Compound, Space group, Theory, Result, measured
MnS (manganese sulfide), #194, r2SCAN+rVV10, density 4.31 g/cm³; cohesive energy 4.38 eV/atom, "MnS (Fm-3m): density = 4 g/cm³, cohesive energy = 773.7 kJ/mol (298 K)"
VSe2 (vanadium selenide), #205, r2SCAN+rVV10, density 5.76 g/cm³; cohesive energy 4.27 eV/atom, -
LiTaO3 (lithium tantalum oxide), #62, DFT-r2SCAN, density 7.72 g/cm³; energy above competing phases 111 meV/atom; cohesive energy 6.45 eV/atom, "LiTaO3 (trigonal (3m), R3c): density = 7.46 g/cm³ (single crystal)"
zincblende Ge0.5Si0.5, #216, DFT-r2SCAN, density 3.92 g/cm³; cohesive energy 4.26 eV/atom, -
Hf2Te5, C2/m, r2SCAN+rVV10, density 7.48 g/cm³; energy above competing phases 27 meV/atom; cohesive energy 4.52 eV/atom; states at Fermi level 0.05 per eV per atom, -
Mg3IrO5 (magnesium iridium oxide), #47, DFT-r2SCAN, density 6.02 g/cm³; energy above competing phases 252 meV/atom; cohesive energy 4.99 eV/atom; states at Fermi level 0.48 per eV per atom, -
Y3N, P-3m1, DFT-r2SCAN, density 4.93 g/cm³; energy above competing phases 21 meV/atom; cohesive energy 5.25 eV/atom; states at Fermi level 0.44 per eV per atom, -
Co2AlSi2, P3m1, DFT-r2SCAN, density 5.55 g/cm³; energy above competing phases -23 meV/atom; cohesive energy 4.96 eV/atom; states at Fermi level 0.27 per eV per atom, -
Bi2 C1 Mg5, #62, r2SCAN+rVV10, density 5.21 g/cm³; energy above competing phases 78 meV/atom; cohesive energy 2.85 eV/atom; states at Fermi level 0.09 per eV per atom, -
Rb5ZnGeBr3, P21/m, DFT-r2SCAN, density 3.40 g/cm³; energy above competing phases 14 meV/atom; cohesive energy 2.56 eV/atom, -
Ge3 Mo1 N3, #189, DFT-r2SCAN, density 5.89 g/cm³; energy above competing phases 167 meV/atom; cohesive energy 4.61 eV/atom; states at Fermi level 0.12 per eV per atom, -
Pd5Te3 (palladium telluride), #3, r2SCAN+rVV10, density 9.30 g/cm³; energy above competing phases 23 meV/atom; cohesive energy 4.07 eV/atom; states at Fermi level 0.32 per eV per atom, -
intermetallic Ru2CuSn, #194, DFT-r2SCAN, density 9.98 g/cm³; energy above competing phases 307 meV/atom; cohesive energy 4.69 eV/atom; states at Fermi level 0.76 per eV per atom, -
FeNi2Bi, Pmma, r2SCAN+rVV10, density 9.43 g/cm³; energy above competing phases 49 meV/atom; cohesive energy 4.37 eV/atom; states at Fermi level 0.54 per eV per atom, -
MnTiIrO6, P-31m, r2SCAN+U, density 7.26 g/cm³; energy above competing phases 95 meV/atom; states at Fermi level 0.31 per eV per atom, -
HfTi2O5 (hafnium titanium oxide), #36, r2SCAN+U, density 5.76 g/cm³; energy above competing phases 37 meV/atom, -
C1 O1, #62, r2SCAN+rVV10, density 1.16 g/cm³; energy above competing phases 691 meV/atom; cohesive energy 5.63 eV/atom, "C1 O1 (α, P213): density = 1.028 g/cm³ (21 K)"
orthorhombic ErCoO3, -, r2SCAN+rVV10, density 9.16 g/cm³; energy above competing phases -30 meV/atom, -
Ir1 Sb1 Te4, #4, r2SCAN+rVV10, density 7.61 g/cm³; energy above competing phases 80 meV/atom; cohesive energy 3.57 eV/atom, -
Zr3Os3BeSi2 (zirconium osmium beryllium silicide), #189, DFT-r2SCAN, density 11.03 g/cm³; energy above competing phases -53 meV/atom; cohesive energy 6.91 eV/atom; states at Fermi level 0.19 per eV per atom, -
Cu2AgP2 (copper silver phosphide), #14, r2SCAN+rVV10, density 6.67 g/cm³; energy above competing phases 120 meV/atom; cohesive energy 3.70 eV/atom; states at Fermi level 0.13 per eV per atom, -
Si2 Te3, #15, rev-vdW-DF2, density 4.55 g/cm³; energy above competing phases -11 meV/atom, Si2 Te3 (P-31c): density = 4.39 g/cm³
V3CoNi2Si3 (vanadium cobalt nickel silicide), #62, DFT-r2SCAN, density 6.29 g/cm³; energy above competing phases 0 meV/atom; cohesive energy 5.27 eV/atom; states at Fermi level 0.51 per eV per atom, -
Sb2 Si1 Te5, #1, r2SCAN+rVV10, density 5.87 g/cm³; energy above competing phases 63 meV/atom; cohesive energy 2.93 eV/atom; states at Fermi level 0.22 per eV per atom, -